Computed values

r²SCAN+rVV10 gives TaOI₂Cl (#12) a volume of 28.3 Å³ per atom.
DFT-r2SCAN predicts that Zn₂Ga₅ (#15) has a mean Bader charge (Zn) of 0.06 e and a mean Bader charge (Ga) of -0.02 e.